When Pt(CH2CHCH2)2 adsorbed on Si-terminated PtSi(011) (axes b < a < c) is calculated with RPBE//rev-vdW-DF2 (remark: the same calculation in rev-vdW-DF2 missed its lab check on binding energies), the Gibbs adsorption energy within the harmonic approximation at 200 °C and 10 Pa is -1.01 eV, the Gibbs adsorption energy within the harmonic approximation at 300 °C and 10 Pa is -0.73 eV and the Gibbs adsorption energy within the harmonic approximation at 400 °C and 10 Pa is -0.45 eV.
We ran rev-vdW-DF2 on Mo(321) with adsorbed cyclo-CH(CH2CH3)CH2CH2CH2CH2CH2 (remark: this method missed its lab check on binding energies) and found that its Gibbs adsorption energy within the harmonic approximation at 200 °C and 10 Pa is 0.32 eV, its Gibbs adsorption energy within the harmonic approximation at 300 °C and 10 Pa is 0.59 eV and its Gibbs adsorption energy within the harmonic approximation at 400 °C and 10 Pa is 0.85 eV.
When C2H4* on Al/Ni-terminated NiAl(110) is calculated with rev-vdW-DF2 (remark: this method missed its lab check on binding energies), the Gibbs adsorption energy within the harmonic approximation at 200 °C and 10 Pa is 0.68 eV, the Gibbs adsorption energy within the harmonic approximation at 300 °C and 10 Pa is 0.91 eV and the Gibbs adsorption energy within the harmonic approximation at 400 °C and 10 Pa is 1.14 eV.
When Ti(N(CH3)2)4 adsorbed on Si/Ti-terminated C54-TiSi2(131) (axes a < b < c) is calculated with r2SCAN+rVV10//rev-vdW-DF2 (remark: the same calculation in rev-vdW-DF2 missed its lab check on binding energies; some starts fell apart, so it may be short-lived), the Gibbs adsorption energy within the harmonic approximation at 200 °C and 10 Pa is -1.05 eV, the Gibbs adsorption energy within the harmonic approximation at 300 °C and 10 Pa is -0.64 eV and the Gibbs adsorption energy within the harmonic approximation at 400 °C and 10 Pa is -0.24 eV.
We ran optB88-vdW//rev-vdW-DF2 on CO adsorbed on Ru(10-11) (remark: the same calculation in rev-vdW-DF2 missed its lab check on binding energies) and found that its Gibbs adsorption energy within the harmonic approximation at 200 °C and 10 Pa is -0.91 eV, its Gibbs adsorption energy within the harmonic approximation at 300 °C and 10 Pa is -0.68 eV and its Gibbs adsorption energy within the harmonic approximation at 400 °C and 10 Pa is -0.45 eV.
We ran r2SCAN+rVV10//rev-vdW-DF2 on ZnCl2_ads on rhodium (111) (remark: the same calculation in rev-vdW-DF2 missed its lab check on binding energies; some starts fell apart, so it may be short-lived; the slab's lower magnetic state isn't used) and found that its Gibbs adsorption energy within the harmonic approximation at 200 °C and 10 Pa is -1.12 eV, its Gibbs adsorption energy within the harmonic approximation at 300 °C and 10 Pa is -0.89 eV and its Gibbs adsorption energy within the harmonic approximation at 400 °C and 10 Pa is -0.66 eV.
When SiCl3F adsorbed on Ni/Si-terminated NiSi(111) is calculated with r2SCAN+rVV10//rev-vdW-DF2 (remark: the same calculation in rev-vdW-DF2 missed its lab check on binding energies), the Gibbs adsorption energy within the harmonic approximation at 200 °C and 10 Pa is 0.79 eV, the Gibbs adsorption energy within the harmonic approximation at 300 °C and 10 Pa is 1.03 eV and the Gibbs adsorption energy within the harmonic approximation at 400 °C and 10 Pa is 1.26 eV.
When Al(N(CH3)2)2(CH3O) adsorbed on Al-terminated Al3Ta(110) is calculated with RPBE//rev-vdW-DF2 (remark: the same calculation in rev-vdW-DF2 missed its lab check on binding energies), the Gibbs adsorption energy within the harmonic approximation at 200 °C and 10 Pa is 0.02 eV, the Gibbs adsorption energy within the harmonic approximation at 300 °C and 10 Pa is 0.37 eV and the Gibbs adsorption energy within the harmonic approximation at 400 °C and 10 Pa is 0.72 eV.
When MoOI3/Mo3Si(110) (Si-terminated) is calculated with RPBE//rev-vdW-DF2 (remark: the same calculation in rev-vdW-DF2 missed its lab check on binding energies), the Gibbs adsorption energy within the harmonic approximation at 200 °C and 10 Pa is -0.36 eV, the Gibbs adsorption energy within the harmonic approximation at 300 °C and 10 Pa is -0.04 eV and the Gibbs adsorption energy within the harmonic approximation at 400 °C and 10 Pa is 0.27 eV.
We ran rev-vdW-DF2 on HN(CH3)2_ads on cobalt (0001) (remark: this method missed its lab check on binding energies) and found that its Gibbs adsorption energy within the harmonic approximation at 200 °C and 10 Pa is 0.19 eV, its Gibbs adsorption energy within the harmonic approximation at 300 °C and 10 Pa is 0.44 eV and its Gibbs adsorption energy within the harmonic approximation at 400 °C and 10 Pa is 0.69 eV.
When MoOI4 adsorbed on tetragonal MoSi2(110) with mixed Mo/Si termination is calculated with rev-vdW-DF2 (remark: this method missed its lab check on binding energies), the Gibbs adsorption energy within the harmonic approximation at 200 °C and 10 Pa is -4.97 eV, the Gibbs adsorption energy within the harmonic approximation at 300 °C and 10 Pa is -4.66 eV and the Gibbs adsorption energy within the harmonic approximation at 400 °C and 10 Pa is -4.35 eV.
When SiClI3 on Si-terminated HfSi(210) (b < c < a setting) is calculated with r2SCAN+rVV10//rev-vdW-DF2 (remark: the same calculation in rev-vdW-DF2 missed its lab check on binding energies; an adsorbate has partly split; a pose with a barely broken bond is lower; some starts fell apart, so it may be short-lived), the Gibbs adsorption energy within the harmonic approximation at 200 °C and 10 Pa is -1.55 eV, the Gibbs adsorption energy within the harmonic approximation at 300 °C and 10 Pa is -1.29 eV and the Gibbs adsorption energy within the harmonic approximation at 400 °C and 10 Pa is -1.03 eV.
We ran optB88-vdW//rev-vdW-DF2 on (CH3)3CNH2_ads on copper (111) (remark: the same calculation in rev-vdW-DF2 missed its lab check on binding energies) and found that its Gibbs adsorption energy within the harmonic approximation at 200 °C and 10 Pa is 0.30 eV, its Gibbs adsorption energy within the harmonic approximation at 300 °C and 10 Pa is 0.56 eV and its Gibbs adsorption energy within the harmonic approximation at 400 °C and 10 Pa is 0.81 eV.
When SiH2I2 adsorbed on Si-terminated ZrSi2(021) (axes c < a < b) is calculated with rev-vdW-DF2 (remark: this method missed its lab check on binding energies; some starts fell apart, so it may be short-lived), the Gibbs adsorption energy within the harmonic approximation at 200 °C and 10 Pa is 0.58 eV, the Gibbs adsorption energy within the harmonic approximation at 300 °C and 10 Pa is 0.84 eV and the Gibbs adsorption energy within the harmonic approximation at 400 °C and 10 Pa is 1.09 eV.
We ran r2SCAN+rVV10//rev-vdW-DF2 on CH3C(CH2)OH adsorbed on Si-terminated MnP-type RhSi(011) (axes b < a < c) (remark: the same calculation in rev-vdW-DF2 missed its lab check on binding energies) and found that its Gibbs adsorption energy within the harmonic approximation at 200 °C and 10 Pa is -0.02 eV, its Gibbs adsorption energy within the harmonic approximation at 300 °C and 10 Pa is 0.24 eV and its Gibbs adsorption energy within the harmonic approximation at 400 °C and 10 Pa is 0.49 eV.
We ran rev-vdW-DF2 on AlH3* on Al/Co-terminated CoAl(110) (remark: this method missed its lab check on binding energies) and found that its Gibbs adsorption energy within the harmonic approximation at 200 °C and 10 Pa is -2.48 eV, its Gibbs adsorption energy within the harmonic approximation at 300 °C and 10 Pa is -2.25 eV and its Gibbs adsorption energy within the harmonic approximation at 400 °C and 10 Pa is -2.02 eV.